DFT results

[transition-state theory on optB88-vdW//r2SCAN+rVV10] amorphous Ta2O5 with 4.7 OH per nm², carrying the product of O-H* + MoO2(acac)2 → O-MoO2(acac)* + Hacac, reaction MoO2(acac)* + H2 → MoHO(OH)(acac)*, 1.27 nm² cell, gas at 10 Pa (remark: not checked against measurements; one patch of a glass that a learned potential made; the precursor's own reaction is doubtful; the reference surface relaxed to a lower form; the slab has a lower form; with estimated vibrations): log10 of the rate constant from the adsorbed state in s⁻¹ at 250 °C = -4.8
[transition-state theory on rev-vdW-DF2//r2SCAN+rVV10] O-MoO2Br*-bearing amorphous MoO3 surface (4.1 OH per nm², representing native MoOx) formed by O-H* + MoO2Br2 → O-MoO2Br* + HBr, H2 adsorbed, surface cell area 1.46 nm², p = 10 Pa (remark: not checked against measurements; one patch of a glass that a learned potential made; the precursor's own reaction is doubtful): log10 of the equilibrium fractional coverage of the molecular (non-dissociated) precursor state at 250 °C, ignoring its reactions = -7.1
[rev-vdW-DF2//r2SCAN+rVV10] TiN(111), with a full layer of O in the places of the next N, and H on one O in three, carrying the product of Ru(chd)(CO)3 → Ru(chd)(CO)2* + CO, reaction Ru(chd)(CO)2* + H2 → RuH(chd)(CO)2* + H* (with that H on an atom that held the fragment), 0.93 nm² cell (remark: not checked against measurements): ΔE‡ (from the adsorbed state) = 0.52 eV, transition-state energy relative to the separated reactants = 0.40 eV, highest barrier measured from an on-path minimum = 0.62 eV
[transition-state theory on rev-vdW-DF2//r2SCAN+rVV10] bare (110) face of tungsten, reaction Mo(NMe2)4 → C8H23MoN4* + H* (by C-H scission; Mo(NMe2)4 = tetrakis(dimethylamido)molybdenum) at a full inhibitor layer of butanethiol (bound by BuSH → C4H9S* + ½ H2; 6.1 per nm²), less one molecule per cell,, surface cell area 1.48 nm², p = 10 Pa (remark: not checked against measurements; from a constrained structure, not a true saddle; the final products' energy is unknown; the reference layer relaxed to a lower form; with estimated vibrations): log10 of the net rate per site in s⁻¹ at 150 °C, ignoring competing reactions = -53.1, log10 of the net rate per site in s⁻¹ at 250 °C, ignoring competing reactions = -44.1, log10 of the net rate per site in s⁻¹ at 350 °C, ignoring competing reactions = -38.0